Simulation summary

crystal  symmetry  system  functional  remark  surface formation energy [J m-2]
Sc3Ga4Ge2  P-62m  (10-10) surface, 17.8 Å film  DFT-LDA  doubtful: it includes the strain energy of another functional's geometry  1.20
cubic Ca₃Cu₄Ga₄(100) slab  I-43m  slab thickness = 11.2 Å  MACE-MPA-0 (machine-learned potential)  -  0.95